DFT results

reaction CN* → C* + N* on Mo/N-terminated β-Mo2N(001)
functional: rev-vdW-DF2
remark: this method missed its lab check; a lower path, on which other bonds change too, may exist
reaction barrier measured from the adsorbed reactant: 1.95 eV

single N-for-Si substitution in the top atomic layer of the Si-terminated (112) facet of tetragonal-phase MoSi₂, N moves off-site on relaxation
functional: BEEF-vdW on rescaled rev-vdW-DF2 geometries
remark: the same calculation in rev-vdW-DF2 missed its lab check on pure metals
ΔE_sub (N from NH₃(g) − 3/2 H₂(g), Si to Si(s)): 1.85 eV
segregation energy ΔE_seg referenced to a like site 4.4 Å beneath the surface (negative values favour this site): -2.26 eV

a-Si₃N₄ with 4.3 NH₂/nm² and 4.3 NH/nm², tetrakis(dimethylamido)hafnium adsorbed on a full inhibitor layer of benzotriazole (bound by benzotriazole + NH2* → C6H4N3* + NH3; 3.4 per nm²), less one molecule per cell,, 1.16 nm² of surface per supercell
functional: transition-state theory on HSE06-D3(BJ)//r2SCAN+rVV10
remark: not checked against measurements; one patch of a glass that a learned potential made; the slab has a lower form; with estimated vibrations
Arrhenius activation energy of molecular desorption at 250 °C: 0.98 eV
log10 of the first-order rate constant for molecular desorption in s⁻¹ at 150 °C: 7.4
log10 of the first-order rate constant for molecular desorption in s⁻¹ at 250 °C: 9.6
log10 of the first-order rate constant for molecular desorption in s⁻¹ at 350 °C: 11.1

gaseous RuMeF3, name: trifluoro(methyl)ruthenium
functional: CCSD(T)//ωB97X-D3(BJ)
remark: not checked against measurements
VDE of the anion: 3.93 eV

amorphous phase of In-Ga-Zn-O with 3:2:1 cation stoichiometry, In atom (neighbours O at 2.05, 2.06, 2.07 and 2.08 Å; nearest metal Zn at 3.11 Å; 4.8 Å from the defect) at an O vacancy (charge +1; the missing O was bonded to 1 In and 2 Ga; nearest metals Ga at 1.8 Å, Ga at 2.1 Å, In at 2.6 Å, Ga at 3.3 Å and Zn at 3.6 Å)
functional: LAK on r2SCAN geometries
remark: not checked against measurements; a learned potential made the glass; it may ionize in a larger cell; the isotropic part lacks core polarization; this form is never the stable one in HSE06
¹¹⁵In Fermi contact hyperfine coupling: 104 MHz
smallest-magnitude eigenvalue of the In-115 hyperfine matrix: 102 MHz
¹¹⁵In A-tensor principal value (middle by absolute value): 102 MHz
principal ¹¹⁵In hyperfine coupling constant of greatest magnitude: 107 MHz

the aqueous cleavage of the Si-N bond of Si(NH2)3-NHSiF3 (a cluster model of silicon nitride) by HF with H3O⁺, 3 further explicit waters, etchant at 1 mol/L, its parts already together, associative path
functional: ωB97M-V/SMD//B3LYP-D4
remark: this method missed its lab check; the change with temperature is unreliable; probably overstates the barrier, as another protonated group would leave first; ωB97M-V's Si-N barriers are far below those from measured etch rates
effective activation Gibbs energy at 80 °C (maximum rise above the lowest preceding minimum, reactants included): 93.7 kJ/mol
log₁₀(k_TST/s⁻¹) per bond (80 °C, [preassociated etchant] = 1 M): -1.0

Si/Ti-terminated C54-TiSi₂(131) with one Ti atom at 4.6 Å depth replaced by O, off-site relaxation of O, indices for a cell with a < b < c
functional: rev-vdW-DF2
remark: this method missed its lab check on pure metals
O_Ti defect formation energy with chemical potentials from gas-phase H₂O minus H₂ for O and the elemental solid for Ti: 3.28 eV

bare amorphous InGaZnO4
functional: r2SCAN+rVV10
remark: one small patch, and a learned potential made the glass; a thin slab's edges, which may be those of its other face
absolute VBM position (vacuum level = 0): -7.22 eV
vacuum-aligned conduction band minimum: -5.28 eV

aluminium nitride, interstitial C, spin magnetic moments of 1 and 2 μB in charge states +1 and 0, respectively
functional: HISS
remark: the spin is unsure
generalised configuration coordinate offset ΔQ between the +1 and 0 charge states: 1.42 amu^½ Å
ΔR_max between charge states +1 and 0: 0.23 Å

Mg and Hf co-doped wurtzite AlN (16.7% and 16.7% of cation sites, respectively), (0001) film, biaxial strain ε = 0%, one Al₃₂Mg₈Hf₈N₄₈ quasirandom cell, no domain walls
functional: GGA-PBEsol
remark: not checked against measurements
33 component of the piezoelectric stress tensor e: 2.45 C m⁻²
31 component of the piezoelectric stress tensor e: -0.70 C m⁻²
15 component of the piezoelectric stress tensor e: -0.30 C m⁻²
effective piezoelectric stress coefficient e31,f of a clamped film: -2.10 C m⁻²

gas-phase DI channel e⁻ + ReOF → 2e⁻ + ReO⁺ + F
functional: r2SCAN-D4//ωB97X-D3(BJ)
remark: not checked against measurements; a ground state's spin is unsure
minimum energy thermochemically required for the reaction at 0 K: 14.43 eV

aqueous-phase [Cu(C₂H₃N₃)₂]+, linear, singlet, ligand bound by 2 ring N, protonated at ring N ×2; ligand, in any protonation state: 1,2,4-triazole
functional: ωB97M-V/SMD//B3LYP-D4 with no outer waters
partial charge on Cu from IAO population analysis: 0.70 e
mean intrinsic atomic orbital charge per 1,2,4-triazole ligand: 0.15 e
q_IAO(most positive H): 0.391 e

electron-impact ion-pair formation from gas-phase Pd(OAc)₂ yielding Pd(OAc)⁺ and OAc⁻
functional: r2SCAN-D4//ωB97X-D3(BJ)
remark: not checked against measurements
minimum energy thermochemically required for the reaction at 0 K: 9.01 eV

gaseous CF2Br2, name: dibromodifluoromethane
functional: B2GP-PLYP-D3(BJ)//ωB97X-D3(BJ)
remark: not checked against measurements
adiabatic electron affinity: 1.21 eV
VDE of the anion: 2.93 eV

vacancy-compensated Cd-doped Pca2₁ Hf₀.₅Zr₀.₅O₂, Cd on 9.38% of cation sites and vacancies on 4.69% of O sites, cell relaxed to zero stress, single Zr₁₅Hf₁₄Cd₃O₆₁ SQS, all units switched together through Pbcm, oxygen penetrating the cation planes
functional: HSE06 on r2SCAN+rVV10 geometries
remark: not checked against measurements; the polar phase is strongly distorted; a more distorted form of the stress-free polar phase is lower
ferroelectric switching energy barrier: 203.0 meV per formula unit

freestanding (001)-oriented tetragonal ZrO₂ (P42/nmc) thin film with a thickness of 6 cation layers, orientation given for a 3.6 × 3.6 × 5.2 Å bulk cell, each surface carrying 2 adsorbed NH₃ per 26 Å²
functional: PBEsol on r2SCAN+rVV10 geometries
remark: not checked against measurements; it may have no barrier to the lower form; sensitive to the arrangement of H; only metastable
magnitude of the vacuum-level offset between the two faces: 0.00 eV

the second transition state in the aqueous oxidation of the Ge-Ge bond of Ge(GeH3)(OH)2-GeH3 (a cluster model of germanium) by peracetic acid, 3 further explicit waters, etchant at 1 mol/L, multistep oxidation; at this point: Ge-O forms, Ge-Ge breaks and O-O breaks
functional: B3LYP-D4/C-PCM
Ge–Ge distance to the leaving group: 2.563 Å
magnitude of the unstable-mode frequency: 489 cm⁻¹

cluster of 6 Co atoms on Ag(111), no reaction with the surface
functional: r2SCAN+rVV10
remark: this method missed its lab check
energy of the heaped or upright form less the flat-lying form: -0.09 eV

GaN (space group P6_3mc) doped with 9.2×10²⁰ cm⁻³ of O replacing 2.08% of the N atoms, periodic charge-neutral doping, pristine r2SCAN lattice constants, SOC not included
functional: HSE06 on r2SCAN geometries
remark: not checked against measurements
impurity scattering potential for electrons (rms matrix element times cell volume) at q = 0.61 Å⁻¹ and 1.21 eV from the conduction band edge: 140 eV Å³

substrate-free HfO₂ film with a thickness of 8 cation layers, cut parallel to the (110) plane of the polar Pca21 crystal, peroxide-type oxygen adsorption on both sides, 1 O per side per 36 Å² cell, polar c-axis
functional: HSE06 on r2SCAN+rVV10 geometries
remark: not checked against measurements; the k-mesh can miss a band edge
E_vac − E_VBM at the surface with the higher E_vac: 7.73 eV
IP (surface with the lower vacuum level): 5.78 eV
EEA on the high-vacuum-level side of the film: 3.75 eV
electron affinity Eea of the termination with the lower vacuum energy: 1.80 eV
calculated energy band gap (counting any surface states): 4.0 eV

hexagonal Zr₄Al₃ (P6/mmm), r2SCAN lattice parameters and atomic positions
functional: HSE
a-axis ρ₀λ figure of merit in the constant-mean-free-path approximation: 26.5 ×10⁻¹⁶ Ω m²
c-axis ρ₀λ figure of merit in the constant-mean-free-path approximation: 12.5 ×10⁻¹⁶ Ω m²
resistivity-mean free path product ρλ in the constant-λ approximation (from the orientationally averaged conductivity): 19.3 ×10⁻¹⁶ Ω m²

gallium(III) phosphide, La at the Ga position
functional: DD-RSH-CAM
remark: this charge state isn't settled
La–P nearest-neighbour bond length for charge +2: 2.75 Å
La off-site displacement, q = +2: 1.09 Å
La–P nearest-neighbour bond length for charge +1: 2.71 Å
La off-site displacement, q = +1: 0.88 Å
La–P nearest-neighbour bond length for charge 0: 2.66 Å
La off-site displacement, q = 0: 0.97 Å

Hf2Ga (I4/mcm), r2SCAN structure
functional: r²SCAN
vF (Fermi-surface average): 4.24 ×10⁵ m/s

amorphous phase of In-Ga-Zn-O with 1:3:2 cation stoichiometry, Ga atom (neighbours O at 1.80, 1.83 and 1.88 Å; H at 1.63 Å; nearest metal Ga at 3.05 Å; 1.63 Å from the defect) at an O vacancy holding two H (charge 0; as two H on metals; the missing O was bonded to 2 Ga and 1 Zn; nearest metals Ga at 1.9 Å, Ga at 2.0 Å, Zn at 2.2 Å, Ga at 3.1 Å and Ga at 3.2 Å)
functional: HSE06 ΔSCF on r2SCAN geometries
remark: not checked against measurements; a learned potential made the glass
ΔBE(Ga 2p) relative to the Ga mean in the defect-free film: -0.05 eV

hexagonal lanthanum(III) oxide (P-3m1), Sc at the La position, lowest-energy structure taken separately for each charge
functional: HSE
remark: the supercell may bias an open shell's anisotropy; not checked against measurements
biaxial strain coefficient of the formation energy ((001) plane, tensile strain positive) in charge state +1, Fermi energy at the valence-band maximum: 88 meV/%
strain derivative of the defect formation energy for uniaxial stress along [100] (tensile strain positive), charge state +1, EF at the VBM, minimum over defect orientations: 5 meV/%
upper limit over orientations of the formation energy vs. tensile strain slope, uniaxial stress along [100], charge +1, Fermi energy at the valence band edge: 20 meV/%

gaseous Sr(NEt2)2
functional: PBE0-D3(BJ)
molecular dipole: 4.77 D
HOMO energy, E_HOMO: -4.54 eV
calculated HOMO-LUMO energy gap: 3.30 eV
E_ZPE: 713.4 kJ/mol
S°(298 K): 553 J/(mol K)
harmonic wavenumber of the strongest infrared band: 2890 cm⁻¹

the third transition state in the aqueous cleavage of the Sc-N bond of Sc(OH)2(H2O)-NHSc(OH)2(H2O) (a cluster model of ScN) by H2O2 (keeping its O-O bond), 3 further explicit waters, etchant at 1 mol/L, a path on which the metal first binds the new group; at this point: Sc-N breaks and H transfer
functional: ωB97M-V/SMD//B3LYP-D4
Sc-N WBO (bond to leaving group): 0.13
q_IAO(central Sc): 1.37 e
IAO partial charge of the leaving nitrogen atom: -1.02 e

cubic diamond (carbon), substitutional Te, defect charge +2, concentration 1e20 cm⁻³, carrier-phonon scattering not included
functional: r2SCAN + T-matrix and Boltzmann transport
remark: this method missed its lab check on dopants that give free carriers
average phonon-defect scattering rate at 4 THz due to force-constant changes only: 0.19 ns⁻¹
average phonon-defect scattering rate at 6 THz due to force-constant changes only: 1.0 ns⁻¹
average phonon-defect scattering rate at 8 THz due to force-constant changes only: 3.7 ns⁻¹
average phonon-defect scattering rate at 12 THz due to force-constant changes only: 29 ns⁻¹
average phonon-defect scattering rate at 16 THz due to force-constant changes only: 160 ns⁻¹
average phonon-defect scattering rate at 24 THz due to force-constant changes only: 96 ns⁻¹

Ga₂O₃ in the amorphous state, Ga atom (bonded to 5 O; 3.54 Å from the defect) at interstitial H (charge +1; as a hydroxyl; nearest metals Ga at 2.2 Å, Ga at 2.3 Å, Ga at 2.6 Å, Ga at 2.9 Å and Ga at 2.9 Å)
functional: HSE06 on r2SCAN geometries
remark: such values missed their lab check; a learned potential made the glass; includes a lasting rearrangement of the glass
gallium-71 quadrupolar coupling C_Q: 10.8 MHz

gas-phase dissociative electron attachment e⁻ + Ge(iPr)Cl3 → GeCl3 + iPr⁻
functional: ωB97M-V//ωB97X-D3(BJ)
remark: not checked against measurements
minimum energy thermochemically required for the reaction at 0 K: 3.43 eV

atomic H adsorbed on Ni/Si-terminated NiSi(111) precovered with 1.9 acac per nm², 1.54 nm² cell, acac: acetylacetonate
functional: r2SCAN+rVV10//rev-vdW-DF2
remark: the same calculation in rev-vdW-DF2 missed its lab check on clean surfaces; the clean surface's cell may differ in width
change in adsorbate binding energy from the clean surface (positive = weakened, negative = strengthened): 0.04 eV

amorphous In2O3, In atom (bonded to 6 O; 3.73 Å from the defect) at an O vacancy holding two H (charge 0; as two H on metals; the missing O was bonded to 4 In; nearest metals In at 2.0 Å, In at 2.2 Å, In at 2.3 Å, In at 2.6 Å and In at 3.7 Å)
functional: r²SCAN
remark: such values missed their lab check, which had only other elements; a learned potential made the glass
C_Q(¹¹⁵In): -111 MHz
asymmetry ηQ of the quadrupole coupling tensor: 0.79